Simulation summary

interstitial C atom at the Σ11 (113)[1-10] symmetric tilt boundary of fluorite-structured CoSi$_2$, solute concentration at the boundary of 1 atom/0.94 nm² by RPBE (remark: not checked against measurements; the fracture surfaces are metastable) → Rice-Wang change in cleavage work per impurity atom (negative when embrittling), impurity left in place on cleavage 0.35 eV
zinc-blende AlP, interstitial H atom (H$_{i}$), defect charge of +1 by DFT (PBEsol) (remark: rough, as an atom is too loosely held to be harmonic; rough, as it relaxed to another structure than r2SCAN's; that move may be an artifact of one k-point) → H–P stretching force constant for the nearest P atom 15.5 eV/Å², H–Al stretching force constant for the nearest Al atom 1.5 eV/Å², radial H–P force constant k$_r$ (2nd closest neighbouring P atom) 0.5 eV/Å², k$_{stretch}$(H–Al) for the 2nd–3rd closest Al atoms to H 0.3 eV/Å²
Ga$_2$O$_3$ in the amorphous state, Ga atom (bonded to 4 O; 3.47 Å from the defect) at an O vacancy (charge +2; the missing O was bonded to 2 Ga; nearest metals Ga at 2.4 Å, Ga at 2.7 Å, Ga at 3.0 Å, Ga at 3.3 Å and Ga at 3.5 Å) by HSE06 on r2SCAN geometries (remark: such values missed their lab check; a learned potential made the glass) → C_Q (e²qQ/h) of ⁷¹Ga -13.1 MHz
α-cristobalite SiO2(101) with 4.9 single silanols per nm², band of the bend of OH bonded to Hf and Si (one mode per cell) at the reacting site before the step O-HfCl3* + H2O → O-HfCl2(OH)* + HCl (earlier: HfCl4 binds at O-H and loses Cl as HCl), 1.6 nm² cell by rev-vdW-DF2 (remark: such values missed their lab check in r2SCAN+rVV10) → harmonic normal-mode frequency 1124 1/cm
bare NiSi(010), in the setting Pnma, whose b is the shortest axis, surface Ni atom (bonded to H and 4 Si, and to Si of the adsorbate; 0.2 Å above the adsorbate-free surface's top heavy atom; one of 2 alike) beside intact adsorbed trisilylamine, coverage 0.89 per nm² by r2SCAN on r2SCAN+rVV10 geometries (remark: the thin slab distorts; the surface is metastable, as it has a lower form; partly dissociated, with a bond stretched by over 18%; at best metastable, as a reacted form is lower) → net Bader charge of the nickel atom in the ground state -0.53 e, Ni Bader charge (core-hole state, incl. hole charge) -0.13 e, initial-state ΔBE(Ni 2p3/2) range across like atoms (max − min) 0.18 eV
homogeneous gas reaction in which SiHCl$_3$ and AlH(CH$_3$)$_2$ swap ligands to yield SiH$_2$Cl$_2$ and Al(CH$_3$)$_2$Cl by ωB97X-D3(BJ) → distance between the Si and Cl atoms of the reacting bond in the first reactant 2.03 Å, BO_Mayer(Si–Cl) of the reacting bond in reactant 1 1.22, Hirshfeld charge of Si in the first reactant 0.35 e, Al–H bond length (reacting bond, second reactant) 1.59 Å, Al-H Mayer BO (reacting bond, reactant 2) 0.94, q$_{Hirshfeld}$(Al) in reactant 2 0.55 e
extra Mo atom in organosilicate low-k glass (SiCOH) with one methyl group bonded to each Si, 0 charge state, average over supercells by PBEsol on r2SCAN geometries (remark: not checked against measurements; the glass is a bond-switching model; charge or spin leaves the guest in some cells; an electronic state is unsure; a lower path may be missing) → barrier for 10 Å migration out of its deepest site 3.07 eV
adsorbed HCl on β-phase Mo$_2$N(001) with a mixed Mo–N termination by detailed balance with unit sticking on r2SCAN+rVV10//rev-vdW-DF2 (remark: the same calculation in rev-vdW-DF2 missed its lab check on binding energies; some starts fell apart, so it may be short-lived) → log10 k$_{des}$ (s⁻¹) at 200 °C 8.9, log10 k$_{des}$ (s⁻¹) at 300 °C 9.7, log10 k$_{des}$ (s⁻¹) at 400 °C 10.3
gaseous Si(CH3)3(OSi(OSiH3)2(N(CH3)2)) by ωB97X-D3(BJ) → total dipole moment 1.61 D
Al(CH$_3$)$_2$F adsorbed on the Al-terminated RuAl(100) surface pre-covered by 13.0 F nm⁻², surface cell area 1.07 nm² by optB88-vdW//rev-vdW-DF2 (remark: the same calculation in rev-vdW-DF2 missed its lab check on clean surfaces; the layer rearranges into a higher form than its reference, and a lower one may exist; an adsorbed state may be short-lived) → binding energy to the surface (negative if bound) 0.29 eV, weakening of adsorption relative to the clean surface (positive if weaker) 2.22 eV
CH$_2$C(CH)O/Rh(111) by rev-vdW-DF2 → q$_{Bader}$(ads) -0.57 e, work function change upon adsorption at one adsorbate per 1.01 nm² -0.31 eV, ω$_{max}$ of the adsorbate (harmonic) 3108 1/cm
hydroxylated monoclinic HfO2(-111), with 2.3 terminal OH and 2.3 bridging OH per nm², surface Hf atom (bonded to 6 O, and to N of the adsorbate; 1.8 Å below the adsorbate-free surface's top heavy atom) beside the adsorbed product of the step O-Hf(NEtMe)3* → O-HfH(NEtMe)2* + MeN=CHMe (earlier: Hf(NEtMe)4 binds at O-H and loses NEtMe as HNEtMe), coverage 0.76 per nm² by r2SCAN+rVV10 (remark: the product may have lower forms) → smallest bonded Hf–O distance 2.09 Å, largest bond length d(Hf–O) 2.28 Å, r(Hf_surf–N_ads) 2.39 Å
amorphous oxide with a metal composition of In:Ga:Zn = 3:1:2, O atom (bonded to 1 In and 2 Ga; 3.69 Å from the defect) at an O vacancy holding two H (charge +2; as one H on metal and a hydroxyl; the missing O was bonded to 1 In, 1 Ga and 2 Zn; nearest metals Zn at 1.7 Å, Ga at 2.0 Å, Zn at 2.1 Å, In at 3.0 Å and Ga at 3.4 Å) by r2SCAN meta-GGA (remark: not checked against measurements; a learned potential made the glass; includes a lasting rearrangement of the glass; without the cell's charged background, about 0.2 eV higher per unit of positive charge; with the core hole its sign may differ) → initial-state O 1s core-level binding energy shift relative to the O average in the defect-free film 0.62 eV, O 1s binding energy shift in the initial-state approximation, relative to the same atom without the defect 0.07 eV
the reaction CH2C(O)CHN(CH2)CH2O* → CH2NCHC(CH2)O* + HCHO* on Cu(111) by r2SCAN+rVV10//rev-vdW-DF2 (remark: not checked against measurements) → surface reaction energy ΔE, each adsorbate in its own cell 0.66 eV
ordered Sc$_{0.125}$Al$_{0.875}$N (space group Cm), S-on-N substitution (SN), ordered alloy, 2a site coordinated by 4 Al at an average distance of 1.94 Å, under the growth conditions most favorable for this defect, Δμ_S = -2.97 eV and Δμ_N = -3.05 eV relative to the elemental phases by r2SCAN with HSE06 band edges + a polaron self-interaction correction (remark: the host itself is unstable; the chemical potentials are unsure; not converged with the cell's size; not checked against measurements) → defect formation energy at the valence band maximum (q = 0) 3.23 eV
gas-phase dissociative ionization e⁻ + Ta(NtBu)(NMe2) → Ta(NMe2)⁺ + NtBu + 2 e⁻ by B2GP-PLYP-D3(BJ)//ωB97X-D3(BJ) (remark: not checked against measurements; a ground state's spin is unsure) → thermochemical threshold E$_{th}$(0 K) 12.79 eV
gaseous BCl(AsH3), name: (arsine)chloroboron by ωB97M-V//ωB97X-D3(BJ) → B 2s character of the orbital vacated on vertical ionization 38 %, As 4p character of the orbital vacated on vertical ionization 23 %, B 2p character of the orbital vacated on vertical ionization 15 %, As 4s character of the orbital vacated on vertical ionization 8 %, H 1s character of the orbital vacated on vertical ionization 7 %, Cl 3p character of the orbital vacated on vertical ionization 7 %
Mo(110), with half a layer of O in threefold hollows (2×1), surface Mo atom (bonded to O and 10 Mo, and to C and Ru of the adsorbate; 1.2 Å below the adsorbate-free surface's top heavy atom; one of 2 alike) beside reacted tricarbonyl(2,3-dimethylbutadiene)ruthenium (split into C8H10O2Ru (on Mo and O) and CO (on Mo)), coverage 0.89 per nm² by RPBE ΔSCF on r2SCAN+rVV10 geometries (remark: its lab check passed, but had no case like this; other products may be lower) → Fermi-referenced Mo 3d5/2 XPS binding energy calibrated to a single measured peak 227.89 eV, molybdenum 3d5/2 core-electron binding energy shift (ΔCEBE) from the same level in the substrate 0.00 eV
wurtzite GaN, interstitial Mo atom (Mo$_{i}$), global-minimum configuration found for each charge state by DD-r2SCAN (remark: not checked against measurements) → lowest eigenvalue of the elastic dipole tensor in charge state +2, with the Fermi level at the VBM (positive for lattice expansion) 16.4 eV, P$_2$ (principal elastic dipole components ordered P$_1$ ≤ P$_2$ ≤ P$_3$, positive = expansive), q = +2, E$_F$ = E$_{VBM}$ 23.1 eV, largest eigenvalue of the defect force-dipole tensor at charge +2, with the Fermi level at the valence band edge (positive when the defect expands the lattice) 29.8 eV
gas-phase dissociative ionization e⁻ + PH2(vinyl) → PH2⁺ + C2H3 + 2 e⁻ by CCSD(T)//ωB97X-D3(BJ) (remark: not checked against measurements) → thermochemical threshold E$_{th}$(0 K) 13.20 eV
low-k organosilicate glass (SiCOH) with a 2:3 CH3:Si ratio (Si$_{27}$C$_{18}$O$_{45}$H$_{54}$ supercell), reaction Si-CH3 + H2S → Si-SH + CH4 of one molecule with one Si-CH3 bond, 1.84 Å bond selected for a low-energy activated complex, first shell of 3 O and 1 C for the attacked Si, 3 H and 1 Si for the leaving C, Si–C–neighbor angles 109°, 112°, 112° by PBE0-D3(BJ) on r2SCAN+rVV10 geometries (remark: the glass is a bond-switching model) → calculated E$_g$ (Γ point, unreacted cell without the molecule) 7.97 eV, calculated supercell band gap at Γ with the unreacted molecule nearby 6.40 eV, calculated HOMO–LUMO gap of the transition-state cell at Γ 5.83 eV, calculated E$_g$(Γ) of the product cell 6.92 eV
gas-phase ligand exchange Ni(CH2CHCH2)Cp + SiH2Cl2 → NiCpCl + SiH2ClCH2CHCH2 by PW6B95-D3(BJ)//ωB97X-D3(BJ) (remark: not checked against measurements; spin-contaminated; part of the path wasn't followed, so the barrier may be higher) → ΔH‡(298 K) relative to separated reactants on the singlet surface 92.3 kJ/mol
non-crystalline In-Zn oxide of metal composition In:Zn = 1:5, O atom (bonded to 4 Zn at 1.93 to 2.02 Å), defect-free quenched configuration #1 by LAK on r2SCAN geometries (remark: such values missed their lab check; a learned potential made the glass) → ¹⁷O quadrupole coupling C_Q (eQV_zz/h) 1.95 MHz
the product complex of the gas-phase ligand exchange NiCl2 + Al(CH3)3 → Ni(CH3)Cl + Al(CH3)2Cl, triplet by ωB97X-D3(BJ) → entropy minus the summed entropies of the isolated reactants, all at 1 bar and 298 K -147.3 J/(mol K), Cl···Al separation in the additional bonding contact between the reactants 2.30 Å, Cl–Al Mayer BO (additional inter-reactant bond) 0.60, Σq_Hirshfeld (atoms of reactant 1) 0.08 e, net spin population on the first reactant fragment 1.78
the gas-phase ion-pair formation e⁻ + WCl → W⁺ + Cl⁻ + e⁻ by r2SCAN-D4//ωB97X-D3(BJ) (remark: not checked against measurements; includes a large, rough spin-orbit shift) → thermochemical threshold E$_{th}$(0 K) 8.59 eV
Rh$_2$Si (111) (space group Pnma), outer planes as cut: Rh/Rh/Si/Si at depths of 0.0/0.2/0.3/0.5 Å, axes: 5.5 × 3.9 × 7.4 Å by optB88-vdW//rev-vdW-DF2 (remark: not checked against measurements) → electron work function 5.01 eV
gas-phase protolysis Pt(acac)2 + HCOOH → Pt(HCOO)(acac) + Hacac, Hacac: acetylacetone (enol), acac: acetylacetonate by ωB97X-D3(BJ) → ΔS of reaction at 1 bar and 298 K 21.5 J/(mol K), zero-point vibrational energy contribution to the heat of reaction -0.5 kJ/mol
Sn-substituted perovskite CaTiO$_3$ (5 Sn on Ti sites per 8 formula units), P1, one SQS, σ$_{ij}$ = 0 by DFT (PBEsol) (remark: not checked against measurements) → lowest zone-centre optical mode frequency (40-atom cell, LO–TO splitting neglected) 89 1/cm, max. optical phonon freq. at Γ (40-atom cell, no NAC) 748 1/cm
reaction Cu(hfac)(vtms)* → Cu(hfac)* + vtms* on Al-terminated θ-CuAl2(001) precovered with 15.9 Al per nm², 1.83 nm² cell, hfac: hexafluoroacetylacetonate, vtms: vinyltrimethylsilane, SiC5H12 by harmonic transition-state theory on RPBE//rev-vdW-DF2 (remark: the surface itself rearranges; a bond is so stretched that an adsorbate may be little more than its pieces; an adsorbed state may be short-lived; it may split as it lands; only an estimate, as no saddle converged; may be too fast, as any rise to the separated fragments isn't counted; further bonds break past the saddle) → log10(k$_f$/s⁻¹) at 200 °C 11.3, log10(k$_f$/s⁻¹) at 300 °C 11.6, log10(k$_f$/s⁻¹) at 400 °C 11.8
GaN with dual cation substitution by Mg (25%) and Ti (25%) in the layered-hexagonal (h-BN-type) phase, layers held planar, fully relaxed Ga$_{24}$Mg$_{12}$Ti$_{12}$N$_{48}$ supercell, one special quasi-random structure by r2SCAN+rVV10 (remark: not checked against measurements) → a-axis lattice parameter 3.421 Å, lattice constant c 4.422 Å
O-deficient, Cr-doped monoclinic Hf$_{0.5}$Zr$_{0.5}$O$_2$ (P21/c), 12.5% of cation sites holding Cr and 3.12% of O sites empty for charge neutrality, fully relaxed Hf$_{14}$Zr$_{14}$Cr$_4$O$_{62}$ supercell, one special quasi-random structure by DFT-LDA (remark: not checked against measurements) → calculated band gap (counting any defect levels) 0.74 eV
clean TiN (100) facet, reaction Ru(PhEt)(Et-chd) → Ru(PhEt)* + Et-chd* (Ru(PhEt)(Et-chd) = (1-ethyl-1,4-cyclohexadiene)(ethylbenzene)ruthenium) at a full inhibitor layer of acetic acid (bound by AcOH → C2H3O2* + ½ H2; 5.6 per nm²), 1.78 nm² supercell by r2SCAN+rVV10 (remark: not checked against measurements; a structure isn't fully relaxed; from a constrained structure, not a true saddle; its electronic state is in doubt) → reaction barrier from the adsorbed state 4.94 eV